Simulation summary

LaLuCo2Si2 (Imma) / rev-vdW-DF2 (remark: doubtful: it includes the strain energy of another functional's geometry) / mixing energy relative to LaCoSi and LuCoSi in the P4/nmm structure: 28.80 meV/atom